Relaxed structures from a DFT study of Y at the Σ5 (001) twist grain boundary in fcc Cu

They can include metastable forms and reference structures, such as a clean host or a free molecule. Learned potentials proposed many of the starting structures, and made any amorphous part.

A periodic cell (Cu149Y), relaxed in r2SCAN with the first 20 atoms held:
150
Lattice="5.6536 5.6536 0 -5.6536 5.6536 0 -2.8221 -0.5261 27.4167" pbc="T T T"
Cu 0.778 2.521 0.184
Cu -0.217 4.824 0.183
Cu -3.695 6.005 0.18
Cu 1.959 6.004 0.18
Cu -1.391 6.999 0.187
Cu 4.263 6.999 0.187
Cu 0.778 8.175 0.184
Cu -0.217 10.479 0.183
Cu -1.39 2.632 25.441
Cu -3.695 3.625 25.447
Cu -5.87 4.803 25.442
Cu -0.216 4.804 25.442
Cu -4.876 7.107 25.445
Cu 0.778 7.106 25.445
Cu -1.39 8.286 25.441
Cu -3.695 9.279 25.447
Cu -2.543 0.307 25.665
Cu -2.543 5.96 25.665
Cu -5.37 3.142 27.379
Cu 0.284 3.142 27.379
Cu -0.863 3.123 1.913
Cu -4.204 4.233 1.908
Cu 1.45 4.234 1.908
Cu -1.977 5.349 1.912
Cu 3.676 5.348 1.911
Cu -3.089 7.66 1.911
Cu 2.565 7.66 1.91
Cu -0.862 8.776 1.913
Cu 0.295 0.851 1.974
Cu 0.296 6.504 1.974
Cu -1.399 1.421 3.706
Cu 0.87 2.56 3.703
Cu -2.522 3.682 3.716
Cu 3.132 3.683 3.715
Cu -0.26 4.805 3.705
Cu -3.645 5.943 3.703
Cu 2.01 5.944 3.704
Cu -1.397 7.075 3.704
Cu 0.873 8.213 3.705
Cu -0.26 10.458 3.704
Cu 0.316 0.858 5.477
Cu -0.814 3.12 5.489
Cu -4.206 4.254 5.487
Cu 1.447 4.257 5.489
Cu -1.942 5.383 5.487
Cu 3.71 5.382 5.491
Cu 0.318 6.514 5.481
Cu -3.078 7.645 5.483
Cu 2.578 7.643 5.491
Cu -0.813 8.775 5.488
Cu -1.365 1.425 7.266
Cu 0.894 2.558 7.259
Cu -2.498 3.693 7.265
Cu -0.237 4.825 7.27
Cu -3.63 5.953 7.263
Cu 2.022 5.955 7.275
Cu -1.371 7.086 7.26
Cu 0.893 8.216 7.268
Cu -2.5 9.346 7.266
Cu -0.232 10.474 7.271
Cu -3.045 2.006 9.042
Cu -0.782 3.124 9.036
Cu -1.931 5.4 9.046
Cu 3.737 5.386 9.046
Cu -5.304 6.521 9.05
Cu 0.322 6.533 9.044
Cu -3.059 7.655 9.043
Cu -0.799 8.78 9.046
Cu -4.174 4.263 9.054
Cu 1.469 4.255 9.05
Cu -1.33 1.429 10.827
Cu 0.919 2.561 10.848
Cu -2.432 3.683 10.825
Cu -5.865 4.82 10.814
Cu -0.241 4.841 10.799
Cu 2.046 5.979 10.78
Cu 0.909 8.223 10.816
Cu -2.477 9.336 10.844
Cu -3.593 5.978 10.853
Cu -1.39 7.119 10.861
Cu -3.024 1.954 12.543
Cu 1.456 4.365 12.476
Cu -4.063 4.253 12.561
Cu 3.736 5.321 12.644
Cu -1.87 5.388 12.62
Cu -5.323 6.475 12.576
Cu 0.279 6.563 12.597
Cu -0.743 8.859 12.627
Cu -0.666 3.113 12.722
Cu -3.119 7.7 12.808
Cu 1.926 5.976 14.323
Cu 1.004 8.208 14.346
Cu -1.494 1.277 14.384
Cu -2.429 3.495 14.369
Cu -5.456 4.835 14.402
Cu -1.288 7.475 14.48
Cu 1.529 3.57 14.629
Cu -0.434 5.011 14.635
Cu -2.912 5.779 14.756
Cu -4.866 7.098 14.863
Y -1.948 9.96 15.942
Cu -3.038 1.895 16.338
Cu 0.189 3.218 16.583
Cu -2.052 4.261 16.609
Cu -4.374 5.247 16.614
Cu 1.201 5.455 16.565
Cu -1.002 6.502 16.627
Cu -3.235 7.549 16.566
Cu 0.36 8.598 16.592
Cu -0.757 0.986 16.691
Cu 1.94 3.702 18.325
Cu 3.063 5.966 18.311
Cu -1.466 8.204 18.346
Cu -1.476 2.575 18.38
Cu -3.713 3.632 18.372
Cu -5.983 4.79 18.385
Cu -0.348 4.82 18.411
Cu -2.623 5.925 18.399
Cu -4.825 7.099 18.425
Cu 0.818 7.051 18.391
Cu -0.892 0.86 20.139
Cu 1.392 5.374 20.146
Cu -2.02 9.909 20.125
Cu -3.147 1.983 20.169
Cu -5.41 3.109 20.16
Cu 0.247 3.125 20.172
Cu -2.022 4.244 20.169
Cu -4.275 5.371 20.165
Cu -0.885 6.511 20.164
Cu -3.136 7.657 20.151
Cu -2.564 0.29 21.921
Cu -1.447 2.551 21.937
Cu -3.697 3.688 21.939
Cu -5.967 4.824 21.922
Cu -0.304 4.823 21.932
Cu -2.566 5.954 21.924
Cu -4.829 7.072 21.924
Cu 0.823 7.068 21.934
Cu -1.447 8.217 21.932
Cu -3.687 9.344 21.932
Cu -3.114 1.968 23.722
Cu -5.384 3.125 23.658
Cu 0.272 3.123 23.657
Cu -2.001 4.282 23.717
Cu -4.228 5.399 23.719
Cu 1.427 5.395 23.72
Cu -6.537 6.506 23.719
Cu -0.885 6.508 23.721
Cu -3.114 7.625 23.719
Cu -2.001 9.937 23.723

A periodic cell (Cu149Y), relaxed in r2SCAN with the first 20 atoms held:
150
Lattice="5.6536 5.6536 0 -5.6536 5.6536 0 -2.8221 -0.5261 27.4167" pbc="T T T"
Cu 0.778 2.521 0.184
Cu -0.217 4.824 0.183
Cu -3.695 6.005 0.18
Cu 1.959 6.004 0.18
Cu -1.391 6.999 0.187
Cu 4.263 6.999 0.187
Cu 0.778 8.175 0.184
Cu -0.217 10.479 0.183
Cu -1.39 2.632 25.441
Cu -3.695 3.625 25.447
Cu -5.87 4.803 25.442
Cu -0.216 4.804 25.442
Cu -4.876 7.107 25.445
Cu 0.778 7.106 25.445
Cu -1.39 8.286 25.441
Cu -3.695 9.279 25.447
Cu -2.543 0.307 25.665
Cu -2.543 5.96 25.665
Cu -5.37 3.142 27.379
Cu 0.284 3.142 27.379
Cu -0.875 3.121 1.91
Cu -4.215 4.231 1.907
Cu 1.437 4.231 1.908
Cu -1.989 5.345 1.91
Cu 3.663 5.345 1.907
Cu -3.102 7.658 1.905
Cu 2.552 7.658 1.903
Cu -0.875 8.771 1.909
Cu 0.284 0.849 1.971
Cu 0.283 6.499 1.972
Cu -1.427 1.418 3.695
Cu 0.847 2.557 3.702
Cu -2.545 3.676 3.713
Cu 3.104 3.672 3.707
Cu -0.285 4.799 3.705
Cu -3.664 5.941 3.696
Cu 1.984 5.937 3.701
Cu -1.423 7.066 3.702
Cu 0.851 8.204 3.695
Cu -0.285 10.452 3.693
Cu 0.274 0.85 5.456
Cu -0.847 3.114 5.49
Cu 1.408 4.249 5.49
Cu -4.244 4.251 5.468
Cu -1.976 5.368 5.491
Cu 3.675 5.366 5.468
Cu 0.277 6.501 5.478
Cu -3.114 7.635 5.484
Cu 2.541 7.635 5.483
Cu -0.844 8.764 5.467
Cu -1.408 1.389 7.237
Cu -3.704 5.934 7.237
Cu 0.836 8.226 7.237
Cu -2.522 9.339 7.238
Cu 0.845 2.542 7.256
Cu -2.552 3.676 7.258
Cu -0.284 4.811 7.303
Cu 1.979 5.944 7.256
Cu -1.417 7.074 7.255
Cu -0.285 10.463 7.272
Cu -0.859 3.051 9.021
Cu 1.471 4.241 9.021
Cu -2.043 5.382 9.022
Cu 0.284 6.57 9.024
Cu -3.113 7.637 8.997
Cu 2.54 7.637 8.999
Cu -4.269 4.212 9.072
Cu 3.695 5.409 9.073
Cu -5.342 6.481 9.073
Cu -0.883 8.792 9.071
Cu -5.941 4.812 10.836
Cu 1.071 2.344 10.88
Cu -2.754 3.459 10.88
Cu 2.181 6.167 10.882
Cu -1.646 7.281 10.883
Cu -1.239 1.566 10.98
Cu -3.537 5.766 10.977
Cu 0.666 8.06 10.984
Cu -2.691 9.513 10.979
Y -0.285 4.812 11.091
Cu -4.383 4.145 12.674
Cu 3.805 5.484 12.673
Cu -5.273 6.372 12.674
Cu -0.958 8.913 12.674
Cu -3.112 1.99 12.928
Cu -3.115 7.644 12.927
Cu 0.282 3.081 13.154
Cu -2.02 4.244 13.156
Cu 1.443 5.395 13.158
Cu -0.86 6.552 13.157
Cu -5.941 4.822 14.649
Cu -1.43 2.499 14.818
Cu 2.034 3.677 14.814
Cu -0.287 4.819 14.828
Cu -2.608 5.964 14.818
Cu 0.857 7.145 14.816
Cu -3.675 3.666 14.901
Cu 3.103 5.979 14.899
Cu -4.784 7.084 14.899
Cu -1.444 8.209 14.9
Cu -0.837 0.848 16.607
Cu -3.113 1.995 16.641
Cu 0.275 3.13 16.603
Cu -1.977 4.26 16.605
Cu -4.26 5.372 16.607
Cu 1.406 5.383 16.602
Cu -0.845 6.513 16.602
Cu -3.113 7.649 16.64
Cu 0.264 8.796 16.606
Cu -1.967 9.925 16.606
Cu -2.544 0.299 18.389
Cu -1.41 2.561 18.385
Cu -3.681 3.692 18.391
Cu 1.975 3.695 18.384
Cu -5.938 4.822 18.396
Cu -0.284 4.822 18.381
Cu -2.547 5.948 18.382
Cu -4.81 7.082 18.39
Cu 0.84 7.085 18.383
Cu -1.414 8.218 18.389
Cu -0.85 0.869 20.163
Cu -3.113 1.996 20.159
Cu -5.373 3.125 20.173
Cu 0.281 3.128 20.168
Cu -1.977 4.256 20.157
Cu -4.241 5.386 20.162
Cu 1.41 5.388 20.156
Cu -0.85 6.519 20.156
Cu -3.113 7.649 20.157
Cu -1.98 9.912 20.161
Cu -2.547 0.3 21.927
Cu -1.423 2.563 21.937
Cu -3.666 3.693 21.938
Cu -5.937 4.832 21.938
Cu -0.284 4.832 21.937
Cu -2.545 5.955 21.924
Cu -4.805 7.079 21.939
Cu 0.846 7.076 21.936
Cu -1.423 8.214 21.938
Cu -3.668 9.347 21.935
Cu -3.101 1.972 23.725
Cu -5.369 3.128 23.66
Cu 0.284 3.129 23.661
Cu -1.989 4.285 23.723
Cu -4.214 5.4 23.724
Cu 1.439 5.399 23.725
Cu -6.528 6.511 23.722
Cu -0.875 6.511 23.722
Cu -3.101 7.626 23.724
Cu -1.99 9.938 23.723

A periodic cell (Cu149Y), relaxed in r2SCAN with the first 20 atoms held:
150
Lattice="5.6536 5.6536 0 -5.6536 5.6536 0 -2.8221 -0.5261 27.4167" pbc="T T T"
Cu 0.778 2.521 0.184
Cu -0.217 4.824 0.183
Cu -3.695 6.005 0.18
Cu 1.959 6.004 0.18
Cu -1.391 6.999 0.187
Cu 4.263 6.999 0.187
Cu 0.778 8.175 0.184
Cu -0.217 10.479 0.183
Cu -1.39 2.632 25.441
Cu -3.695 3.625 25.447
Cu -5.87 4.803 25.442
Cu -0.216 4.804 25.442
Cu -4.876 7.107 25.445
Cu 0.778 7.106 25.445
Cu -1.39 8.286 25.441
Cu -3.695 9.279 25.447
Cu -2.543 0.307 25.665
Cu -2.543 5.96 25.665
Cu -5.37 3.142 27.379
Cu 0.284 3.142 27.379
Cu -0.876 3.119 1.908
Cu -4.215 4.231 1.906
Cu 1.438 4.23 1.905
Cu -1.991 5.345 1.908
Cu 3.663 5.345 1.907
Cu -3.101 7.657 1.907
Cu 2.552 7.656 1.91
Cu -0.876 8.773 1.908
Cu 0.283 0.848 1.971
Cu 0.283 6.501 1.97
Cu -1.423 1.414 3.698
Cu 0.847 2.555 3.697
Cu -2.545 3.676 3.71
Cu 3.107 3.676 3.709
Cu -0.285 4.799 3.696
Cu -3.668 5.938 3.699
Cu 1.984 5.936 3.7
Cu -1.423 7.069 3.697
Cu 0.845 8.209 3.698
Cu -0.285 10.452 3.697
Cu 0.281 0.851 5.469
Cu -0.849 3.111 5.477
Cu -4.244 4.247 5.477
Cu 1.411 4.244 5.481
Cu -1.98 5.374 5.48
Cu 3.675 5.372 5.478
Cu 0.278 6.504 5.467
Cu -3.114 7.636 5.48
Cu 2.54 7.635 5.477
Cu -0.851 8.764 5.481
Cu -1.415 1.417 7.25
Cu 0.843 8.201 7.249
Cu 0.845 2.548 7.257
Cu -2.547 3.681 7.252
Cu -0.285 4.811 7.255
Cu -3.679 5.944 7.255
Cu 1.974 5.94 7.25
Cu -1.417 7.07 7.256
Cu -2.547 9.331 7.258
Cu -0.284 10.465 7.254
Cu -0.855 3.114 9.027
Cu -4.243 4.244 9.027
Cu 1.412 4.246 9.033
Cu -1.986 5.378 9.033
Cu 3.669 5.38 9.027
Cu -5.375 6.511 9.034
Cu 0.282 6.51 9.028
Cu -3.113 7.638 9.038
Cu 2.539 7.638 9.02
Cu -0.851 8.765 9.032
Cu -1.436 1.437 10.813
Cu 0.846 2.546 10.818
Cu -2.563 3.667 10.813
Cu -5.942 4.813 10.778
Cu -0.288 4.813 10.78
Cu -3.675 5.948 10.818
Cu 1.989 5.958 10.813
Cu -1.421 7.08 10.819
Cu 0.861 8.191 10.814
Cu -2.553 9.331 10.815
Cu -0.85 3.147 12.525
Cu -4.272 4.254 12.523
Cu 3.694 5.373 12.523
Cu 0.276 6.482 12.524
Cu 1.397 4.308 12.605
Cu -1.971 5.321 12.608
Cu -5.441 6.498 12.605
Cu -3.114 7.643 12.593
Cu -0.791 8.786 12.606
Cu -3.116 1.988 12.775
Cu 0.806 2.561 14.268
Cu -3.693 5.915 14.265
Cu -1.381 7.071 14.267
Cu -2.541 9.375 14.269
Cu -5.942 4.818 14.5
Cu -0.285 4.818 14.5
Cu -1.554 2.659 14.752
Cu -3.779 3.555 14.75
Cu 3.208 6.084 14.75
Cu 0.982 6.98 14.75
Y -3.111 7.643 16.333
Cu -0.707 1.037 16.443
Cu -2.155 4.398 16.444
Cu 1.585 5.243 16.446
Cu 0.136 8.603 16.442
Cu 0.076 3.346 16.543
Cu -4.465 5.182 16.543
Cu -0.643 6.294 16.544
Cu -1.761 10.11 16.546
Cu -3.113 1.994 16.586
Cu -2.512 0.325 18.349
Cu -1.441 2.595 18.351
Cu -3.712 3.665 18.35
Cu 1.973 3.752 18.4
Cu -5.938 4.822 18.424
Cu -0.282 4.82 18.424
Cu -2.542 5.887 18.398
Cu -4.872 7.08 18.4
Cu 0.872 7.05 18.351
Cu -1.35 8.22 18.4
Cu -3.113 1.996 20.146
Cu -3.112 7.648 20.113
Cu -0.875 0.876 20.18
Cu -5.348 3.119 20.19
Cu 0.278 3.129 20.172
Cu -1.987 4.232 20.18
Cu -4.244 5.382 20.161
Cu 1.421 5.411 20.18
Cu -0.846 6.518 20.161
Cu -1.975 9.915 20.161
Cu -2.552 0.3 21.939
Cu -5.937 4.832 21.934
Cu -0.284 4.832 21.936
Cu -2.55 5.958 21.919
Cu -4.802 7.081 21.929
Cu -1.426 8.211 21.929
Cu -3.663 9.342 21.928
Cu -1.422 2.555 21.951
Cu -3.66 3.693 21.951
Cu 0.847 7.083 21.95
Cu -3.101 1.972 23.727
Cu -5.373 3.133 23.663
Cu 0.286 3.128 23.659
Cu -1.986 4.288 23.727
Cu -4.215 5.402 23.722
Cu 1.437 5.396 23.728
Cu -6.526 6.506 23.726
Cu -0.875 6.512 23.72
Cu -3.101 7.626 23.721
Cu -1.989 9.935 23.719

A slab (Cu149Y), relaxed in r2SCAN with the first 20 atoms held:
150
Lattice="5.6536 5.6536 0 -5.6536 5.6536 0 0 0 38.16" pbc="T T F"
Cu 0.785 1.468 17.111
Cu -1.386 2.646 17.111
Cu 1.963 3.638 17.111
Cu -0.207 4.817 17.111
Cu 0.785 7.121 17.111
Cu -1.386 8.3 17.111
Cu 1.963 9.292 17.111
Cu -0.207 10.47 17.111
Cu -2.538 5.969 17.332
Cu 3.116 5.969 17.332
Cu 0.289 3.142 19.046
Cu 0.289 8.796 19.046
Cu -3.035 4.294 19.266
Cu 2.619 4.294 19.266
Cu -0.863 5.473 19.266
Cu 4.791 5.473 19.266
Cu -4.213 6.466 19.266
Cu 1.441 6.465 19.266
Cu -2.042 7.644 19.266
Cu 3.612 7.644 19.266
Cu 0.854 1.446 6.491
Cu -1.407 2.576 6.491
Cu -3.669 3.708 6.491
Cu 1.985 3.708 6.491
Cu -0.277 4.838 6.491
Cu -2.538 5.969 6.491
Cu 3.116 5.969 6.491
Cu 0.855 7.099 6.491
Cu -1.408 8.23 6.491
Cu -0.277 10.492 6.491
Cu -0.842 0.881 8.222
Cu 0.289 3.142 8.222
Cu -1.973 4.272 8.222
Cu 3.681 4.272 8.222
Cu -4.234 5.403 8.222
Cu 1.419 5.403 8.222
Cu -0.842 6.535 8.222
Cu -3.104 7.666 8.222
Cu 2.55 7.666 8.222
Cu 0.289 8.796 8.222
Cu 0.853 1.447 10.015
Cu -1.407 2.578 10.015
Cu -3.67 3.707 10.015
Cu 1.984 3.707 10.015
Cu -0.276 4.838 10.015
Cu -2.538 5.969 10.013
Cu 3.116 5.969 10.013
Cu 0.853 7.1 10.015
Cu -1.407 8.231 10.015
Cu -0.276 10.491 10.015
Cu -0.842 0.882 11.798
Cu 0.289 3.142 11.809
Cu -1.971 4.273 11.799
Cu 3.683 4.273 11.798
Cu -4.234 5.402 11.798
Cu 1.42 5.402 11.798
Cu -0.842 6.536 11.798
Cu -3.105 7.665 11.799
Cu 2.549 7.665 11.799
Cu 0.289 8.796 11.809
Cu 0.854 1.438 13.584
Cu -1.416 2.576 13.584
Cu -3.661 3.708 13.584
Cu 1.993 3.708 13.584
Cu -0.277 4.846 13.584
Cu -2.538 5.969 13.574
Cu 3.116 5.969 13.574
Cu 0.854 7.092 13.584
Cu -1.415 8.23 13.584
Cu -0.277 10.5 13.584
Cu 0.289 3.142 15.318
Cu 0.289 8.796 15.318
Cu -0.867 0.871 15.382
Cu -1.982 4.298 15.382
Cu 3.671 4.298 15.381
Cu -4.209 5.413 15.382
Cu 1.445 5.413 15.381
Cu -0.867 6.525 15.381
Cu -3.094 7.64 15.382
Cu 2.56 7.64 15.382
Cu -0.267 1.471 21
Cu 1.96 2.586 21.001
Cu -1.383 3.698 21.001
Cu -4.809 4.814 21
Cu 0.844 4.814 21
Cu -0.267 7.125 21
Cu 1.96 8.239 21.001
Cu -1.382 9.351 21.001
Cu -2.538 5.97 21.064
Cu 3.116 5.969 21.064
Cu -1.972 2.019 22.802
Cu 0.288 3.143 22.813
Cu -3.104 4.265 22.802
Cu 2.55 4.265 22.802
Cu -0.834 5.404 22.803
Cu 4.821 5.402 22.803
Cu -4.242 6.535 22.802
Cu 1.411 6.534 22.803
Cu -1.971 7.674 22.804
Cu 0.29 8.795 22.813
Cu -0.278 1.446 24.593
Cu 1.984 2.576 24.593
Cu -1.408 3.708 24.594
Cu -4.797 4.839 24.594
Cu 0.857 4.835 24.595
Cu -2.54 5.968 24.584
Cu 3.117 5.968 24.583
Cu -0.278 7.1 24.597
Cu 1.987 8.23 24.595
Cu -1.408 9.365 24.595
Cu -1.968 2.009 26.384
Cu 0.287 3.136 26.386
Cu -3.102 4.274 26.384
Cu 2.552 4.273 26.385
Cu -0.843 5.4 26.374
Cu 4.814 5.41 26.384
Cu -4.238 6.535 26.384
Cu 1.425 6.533 26.375
Cu -1.978 7.665 26.375
Cu 0.29 8.8 26.376
Cu -0.276 7.099 28.148
Cu -0.276 1.446 28.206
Cu 1.977 2.572 28.175
Cu -1.402 3.699 28.175
Cu -4.803 4.847 28.174
Cu 0.843 4.837 28.162
Cu -2.538 5.981 28.163
Cu 3.125 5.973 28.176
Cu 1.986 8.218 28.162
Cu -1.395 9.362 28.162
Cu -3.103 4.272 29.896
Cu 2.55 4.272 29.894
Cu -1.965 1.982 30.013
Cu 0.26 3.135 30.013
Cu -0.867 5.431 29.956
Cu 4.842 5.41 30.013
Cu 1.392 6.509 29.956
Cu -4.24 6.563 30.012
Cu -1.944 7.69 29.956
Cu 0.315 8.767 29.955
Cu 2.149 2.757 31.71
Cu -1.587 3.868 31.711
Cu -4.619 4.676 31.711
Cu 2.954 5.788 31.71
Cu -0.276 7.099 31.722
Cu 0.715 4.774 31.753
Cu -2.602 6.108 31.753
Cu 2.05 8.091 31.753
Cu -1.267 9.425 31.753
Y -0.274 1.445 32.369
